Computed values

KIrSe₂ in R3̄m
functional: PBEsol
formation energy per atom: -0.63 eV atom⁻¹